Simulation summary

[Boltzmann equation in r²SCAN+U] MgMnAl2O6 (#146), temperature: 300 (remark: without scattering by spins): κ_l,avg at room temperature from r²SCAN+U = 23.7 W/m-K, smallest principal value of the lattice thermal conductivity tensor at room temperature from the Boltzmann transport equation with r²SCAN+U = 22.12 W/m-K, ratio of κ_ph along the most conductive direction to that along the least conductive (300 K, Boltzmann equation, r²SCAN+U) = 1.21
[Boltzmann equation in r²SCAN+U] Nd3Ni2Sb3O14 (C2), temperature: 300 (remark: without scattering by spins): κ_l,avg at room temperature from r²SCAN+U = 5.00 W/m-K, smallest principal value of the lattice thermal conductivity tensor at room temperature from the Boltzmann transport equation with r²SCAN+U = 4.46 W/m-K, ratio of κ_ph along the most conductive direction to that along the least conductive (300 K, Boltzmann equation, r²SCAN+U) = 1.24
[Boltzmann equation in r²SCAN+U] AlMoO3 (#161), temperature: 300 (remark: without scattering by spins): κ_l,avg at room temperature from r²SCAN+U = 13.6 W/m-K, smallest principal value of the lattice thermal conductivity tensor at room temperature from the Boltzmann transport equation with r²SCAN+U = 12.94 W/m-K, ratio of κ_ph along the most conductive direction to that along the least conductive (300 K, Boltzmann equation, r²SCAN+U) = 1.16
[Boltzmann equation in r²SCAN+U] Mg3NiO4 (#166), temperature: 300 (remark: without scattering by spins): κ_l,avg at room temperature from r²SCAN+U = 23.9 W/m-K, smallest principal value of the lattice thermal conductivity tensor at room temperature from the Boltzmann transport equation with r²SCAN+U = 16.72 W/m-K, ratio of κ_ph along the most conductive direction to that along the least conductive (300 K, Boltzmann equation, r²SCAN+U) = 1.64
[Boltzmann equation in r²SCAN+U] HgNiO2 (R-3m), temperature: 300 (remark: without scattering by spins): κ_l,avg at room temperature from r²SCAN+U = 21.4 W/m-K, smallest principal value of the lattice thermal conductivity tensor at room temperature from the Boltzmann transport equation with r²SCAN+U = 17.25 W/m-K, ratio of κ_ph along the most conductive direction to that along the least conductive (300 K, Boltzmann equation, r²SCAN+U) = 1.71
[Boltzmann equation in r²SCAN+U] K2Ti3O7 (#11), temperature: 300: κ_l,avg at room temperature from r²SCAN+U = 3.87 W/m-K, smallest principal value of the lattice thermal conductivity tensor at room temperature from the Boltzmann transport equation with r²SCAN+U = 2.13 W/m-K, ratio of κ_ph along the most conductive direction to that along the least conductive (300 K, Boltzmann equation, r²SCAN+U) = 2.70, r2SCAN+U BTE mode-averaged phonon linewidth normalized by frequency at room temperature = 2.50 %, proportion of κ_lat due to intermode phonon tunnelling at room temperature (Boltzmann transport, r²SCAN+U) = 14.00 %
[Boltzmann equation in r²SCAN+U] Ba6Ni5O15 (#155), temperature: 300 (remark: without scattering by spins): κ_l,avg at room temperature from r²SCAN+U = 2.15 W/m-K, smallest principal value of the lattice thermal conductivity tensor at room temperature from the Boltzmann transport equation with r²SCAN+U = 1.93 W/m-K, ratio of κ_ph along the most conductive direction to that along the least conductive (300 K, Boltzmann equation, r²SCAN+U) = 1.33
[Boltzmann equation in r²SCAN+U] Ni(NO3)2 (nickel nitrate) (#205), temperature: 300 (remark: without scattering by spins): κ_l,avg at room temperature from r²SCAN+U = 2.03 W/m-K, smallest principal value of the lattice thermal conductivity tensor at room temperature from the Boltzmann transport equation with r²SCAN+U = 2.03 W/m-K, ratio of κ_ph along the most conductive direction to that along the least conductive (300 K, Boltzmann equation, r²SCAN+U) = 1.00
[Boltzmann equation in r²SCAN+U] MgVO2 (#166), temperature: 300 (remark: without scattering by spins): κ_l,avg at room temperature from r²SCAN+U = 37.2 W/m-K, smallest principal value of the lattice thermal conductivity tensor at room temperature from the Boltzmann transport equation with r²SCAN+U = 30.73 W/m-K, ratio of κ_ph along the most conductive direction to that along the least conductive (300 K, Boltzmann equation, r²SCAN+U) = 1.31
[Boltzmann equation in r²SCAN+U] 2H-copper aluminum oxide (#194), temperature: 300: κ_l,avg at room temperature from r²SCAN+U = 62.6 W/m-K, smallest principal value of the lattice thermal conductivity tensor at room temperature from the Boltzmann transport equation with r²SCAN+U = 54.97 W/m-K, ratio of κ_ph along the most conductive direction to that along the least conductive (300 K, Boltzmann equation, r²SCAN+U) = 1.41, r2SCAN+U BTE mode-averaged phonon linewidth normalized by frequency at room temperature = 1.29 %, proportion of κ_lat due to intermode phonon tunnelling at room temperature (Boltzmann transport, r²SCAN+U) = 0.41 % [measured: CuAlO2 (delafossite, R-3m): thermal conductivity 3.5 W/(m K) (298 K, bulk material)]
[Boltzmann equation in r²SCAN+U] HfVO4 (Pca21), temperature: 300 (remark: without scattering by spins): κ_l,avg at room temperature from r²SCAN+U = 2.90 W/m-K, smallest principal value of the lattice thermal conductivity tensor at room temperature from the Boltzmann transport equation with r²SCAN+U = 2.50 W/m-K, ratio of κ_ph along the most conductive direction to that along the least conductive (300 K, Boltzmann equation, r²SCAN+U) = 1.33
[Boltzmann equation in r²SCAN+U] BiNiO3 (bismuth nickelate) (#2), temperature: 300 (remark: without scattering by spins): κ_l,avg at room temperature from r²SCAN+U = 3.21 W/m-K, smallest principal value of the lattice thermal conductivity tensor at room temperature from the Boltzmann transport equation with r²SCAN+U = 2.64 W/m-K, ratio of κ_ph along the most conductive direction to that along the least conductive (300 K, Boltzmann equation, r²SCAN+U) = 1.47
[Boltzmann equation in r²SCAN+U] InMoO3 (R3c), temperature: 300 (remark: without scattering by spins): κ_l,avg at room temperature from r²SCAN+U = 19.2 W/m-K, smallest principal value of the lattice thermal conductivity tensor at room temperature from the Boltzmann transport equation with r²SCAN+U = 19.20 W/m-K, ratio of κ_ph along the most conductive direction to that along the least conductive (300 K, Boltzmann equation, r²SCAN+U) = 1.00
[Boltzmann equation in r²SCAN+U] BaNiO2 (Cmcm), temperature: 300: κ_l,avg at room temperature from r²SCAN+U = 5.83 W/m-K, smallest principal value of the lattice thermal conductivity tensor at room temperature from the Boltzmann transport equation with r²SCAN+U = 2.67 W/m-K, ratio of κ_ph along the most conductive direction to that along the least conductive (300 K, Boltzmann equation, r²SCAN+U) = 4.53, r2SCAN+U BTE mode-averaged phonon linewidth normalized by frequency at room temperature = 2.03 %, proportion of κ_lat due to intermode phonon tunnelling at room temperature (Boltzmann transport, r²SCAN+U) = 3.76 %
[Boltzmann equation in r²SCAN+U] Mg2MnF6 (#162), temperature: 300 (remark: without scattering by spins): κ_l,avg at room temperature from r²SCAN+U = 8.20 W/m-K, smallest principal value of the lattice thermal conductivity tensor at room temperature from the Boltzmann transport equation with r²SCAN+U = 6.78 W/m-K, ratio of κ_ph along the most conductive direction to that along the least conductive (300 K, Boltzmann equation, r²SCAN+U) = 1.31
[Boltzmann equation in r²SCAN+U] BeWO4 (beryllium tungstate) (#141), temperature: 300: κ_l,avg at room temperature from r²SCAN+U = 22.9 W/m-K, smallest principal value of the lattice thermal conductivity tensor at room temperature from the Boltzmann transport equation with r²SCAN+U = 20.19 W/m-K, ratio of κ_ph along the most conductive direction to that along the least conductive (300 K, Boltzmann equation, r²SCAN+U) = 1.20, r2SCAN+U BTE mode-averaged phonon linewidth normalized by frequency at room temperature = 1.20 %, proportion of κ_lat due to intermode phonon tunnelling at room temperature (Boltzmann transport, r²SCAN+U) = 2.00 %
[Boltzmann equation in r²SCAN+U] VSiO3 (#148), temperature: 300 (remark: without scattering by spins): κ_l,avg at room temperature from r²SCAN+U = 32.4 W/m-K, smallest principal value of the lattice thermal conductivity tensor at room temperature from the Boltzmann transport equation with r²SCAN+U = 31.30 W/m-K, ratio of κ_ph along the most conductive direction to that along the least conductive (300 K, Boltzmann equation, r²SCAN+U) = 1.05
[Boltzmann equation in r²SCAN+U] CuBe4CoO6 (#164), temperature: 300: κ_l,avg at room temperature from r²SCAN+U = 125.8 W/m-K, smallest principal value of the lattice thermal conductivity tensor at room temperature from the Boltzmann transport equation with r²SCAN+U = 44.20 W/m-K, ratio of κ_ph along the most conductive direction to that along the least conductive (300 K, Boltzmann equation, r²SCAN+U) = 3.77, r2SCAN+U BTE mode-averaged phonon linewidth normalized by frequency at room temperature = 0.49 %, proportion of κ_lat due to intermode phonon tunnelling at room temperature (Boltzmann transport, r²SCAN+U) = 0.39 %
[Boltzmann equation in r²SCAN+U] MnVSiO4 (#74), temperature: 300 (remark: without scattering by spins): κ_l,avg at room temperature from r²SCAN+U = 14.6 W/m-K, smallest principal value of the lattice thermal conductivity tensor at room temperature from the Boltzmann transport equation with r²SCAN+U = 12.90 W/m-K, ratio of κ_ph along the most conductive direction to that along the least conductive (300 K, Boltzmann equation, r²SCAN+U) = 1.22
[Boltzmann equation in r²SCAN+U] Mg4VO5 (#166), temperature: 300 (remark: without scattering by spins): κ_l,avg at room temperature from r²SCAN+U = 26.3 W/m-K, smallest principal value of the lattice thermal conductivity tensor at room temperature from the Boltzmann transport equation with r²SCAN+U = 17.84 W/m-K, ratio of κ_ph along the most conductive direction to that along the least conductive (300 K, Boltzmann equation, r²SCAN+U) = 1.71
[Boltzmann equation in r²SCAN+U] CdNiPt2O6 (#65), temperature: 300: κ_l,avg at room temperature from r²SCAN+U = 41.6 W/m-K, smallest principal value of the lattice thermal conductivity tensor at room temperature from the Boltzmann transport equation with r²SCAN+U = 32.37 W/m-K, ratio of κ_ph along the most conductive direction to that along the least conductive (300 K, Boltzmann equation, r²SCAN+U) = 1.76, r2SCAN+U BTE mode-averaged phonon linewidth normalized by frequency at room temperature = 0.50 %, proportion of κ_lat due to intermode phonon tunnelling at room temperature (Boltzmann transport, r²SCAN+U) = 0.36 %
[Boltzmann equation in r²SCAN+U] FeAsO4 (ferric arsenate) (#60), temperature: 300 (remark: without scattering by spins): κ_l,avg at room temperature from r²SCAN+U = 12.0 W/m-K, smallest principal value of the lattice thermal conductivity tensor at room temperature from the Boltzmann transport equation with r²SCAN+U = 11.01 W/m-K, ratio of κ_ph along the most conductive direction to that along the least conductive (300 K, Boltzmann equation, r²SCAN+U) = 1.24
[Boltzmann equation in r²SCAN+U] CuBe4AlO6 (R-3m), temperature: 300: κ_l,avg at room temperature from r²SCAN+U = 99.2 W/m-K, smallest principal value of the lattice thermal conductivity tensor at room temperature from the Boltzmann transport equation with r²SCAN+U = 42.88 W/m-K, ratio of κ_ph along the most conductive direction to that along the least conductive (300 K, Boltzmann equation, r²SCAN+U) = 2.97, r2SCAN+U BTE mode-averaged phonon linewidth normalized by frequency at room temperature = 0.35 %, proportion of κ_lat due to intermode phonon tunnelling at room temperature (Boltzmann transport, r²SCAN+U) = 0.29 %
[Boltzmann equation in r²SCAN+U] NaCuO (#139), temperature: 300: κ_l,avg at room temperature from r²SCAN+U = 5.31 W/m-K, smallest principal value of the lattice thermal conductivity tensor at room temperature from the Boltzmann transport equation with r²SCAN+U = 5.27 W/m-K, ratio of κ_ph along the most conductive direction to that along the least conductive (300 K, Boltzmann equation, r²SCAN+U) = 1.02, r2SCAN+U BTE mode-averaged phonon linewidth normalized by frequency at room temperature = 1.66 %, proportion of κ_lat due to intermode phonon tunnelling at room temperature (Boltzmann transport, r²SCAN+U) = 4.47 %
[Boltzmann equation in r²SCAN+U] Co2VO4 (#76), temperature: 300 (remark: without scattering by spins): κ_l,avg at room temperature from r²SCAN+U = 10.98 W/m-K, smallest principal value of the lattice thermal conductivity tensor at room temperature from the Boltzmann transport equation with r²SCAN+U = 10.75 W/m-K, ratio of κ_ph along the most conductive direction to that along the least conductive (300 K, Boltzmann equation, r²SCAN+U) = 1.06
[Boltzmann equation in r²SCAN+U] Cu2PdO3 (#66), temperature: 300 (remark: without scattering by spins): κ_l,avg at room temperature from r²SCAN+U = 51.2 W/m-K, smallest principal value of the lattice thermal conductivity tensor at room temperature from the Boltzmann transport equation with r²SCAN+U = 44.56 W/m-K, ratio of κ_ph along the most conductive direction to that along the least conductive (300 K, Boltzmann equation, r²SCAN+U) = 1.33
[Boltzmann equation in r²SCAN+U] HgCo2O4 (Fd-3m), temperature: 300: κ_l,avg at room temperature from r²SCAN+U = 11.1 W/m-K, smallest principal value of the lattice thermal conductivity tensor at room temperature from the Boltzmann transport equation with r²SCAN+U = 11.13 W/m-K, ratio of κ_ph along the most conductive direction to that along the least conductive (300 K, Boltzmann equation, r²SCAN+U) = 1.00, r2SCAN+U BTE mode-averaged phonon linewidth normalized by frequency at room temperature = 1.27 %, proportion of κ_lat due to intermode phonon tunnelling at room temperature (Boltzmann transport, r²SCAN+U) = 5.19 %
[Boltzmann equation in r²SCAN+U] magnesioferrite (magnesium ferrite), temperature: 300 (remark: without scattering by spins): κ_l,avg at room temperature from r²SCAN+U = 21.6 W/m-K, smallest principal value of the lattice thermal conductivity tensor at room temperature from the Boltzmann transport equation with r²SCAN+U = 21.61 W/m-K, ratio of κ_ph along the most conductive direction to that along the least conductive (300 K, Boltzmann equation, r²SCAN+U) = 1.00
[Boltzmann equation in r²SCAN+U] Ta2VO6 (P42/mnm), temperature: 300 (remark: without scattering by spins): κ_l,avg at room temperature from r²SCAN+U = 9.91 W/m-K, smallest principal value of the lattice thermal conductivity tensor at room temperature from the Boltzmann transport equation with r²SCAN+U = 9.15 W/m-K, ratio of κ_ph along the most conductive direction to that along the least conductive (300 K, Boltzmann equation, r²SCAN+U) = 1.12
[Boltzmann equation in r²SCAN+U] 2H-silver cobalt oxide, temperature: 300: κ_l,avg at room temperature from r²SCAN+U = 81.3 W/m-K, smallest principal value of the lattice thermal conductivity tensor at room temperature from the Boltzmann transport equation with r²SCAN+U = 44.48 W/m-K, ratio of κ_ph along the most conductive direction to that along the least conductive (300 K, Boltzmann equation, r²SCAN+U) = 2.24, r2SCAN+U BTE mode-averaged phonon linewidth normalized by frequency at room temperature = 0.39 %, proportion of κ_lat due to intermode phonon tunnelling at room temperature (Boltzmann transport, r²SCAN+U) = 0.09 %
[Boltzmann equation in r²SCAN+U] Cu2Ta3NbO11 (#9), temperature: 300: κ_l,avg at room temperature from r²SCAN+U = 1.58 W/m-K, smallest principal value of the lattice thermal conductivity tensor at room temperature from the Boltzmann transport equation with r²SCAN+U = 1.34 W/m-K, ratio of κ_ph along the most conductive direction to that along the least conductive (300 K, Boltzmann equation, r²SCAN+U) = 1.52, mean relative phonon linewidth at room temperature (r2SCAN+U) = 5.2 %, proportion of κ_lat due to intermode phonon tunnelling at room temperature (Boltzmann transport, r²SCAN+U) = 46.67 %
[Boltzmann equation in r²SCAN+U] Ac2Cu2O5 (Pbam), temperature: 300 (remark: without scattering by spins): κ_l,avg at room temperature from r²SCAN+U = 3.15 W/m-K, smallest principal value of the lattice thermal conductivity tensor at room temperature from the Boltzmann transport equation with r²SCAN+U = 2.53 W/m-K, ratio of κ_ph along the most conductive direction to that along the least conductive (300 K, Boltzmann equation, r²SCAN+U) = 1.72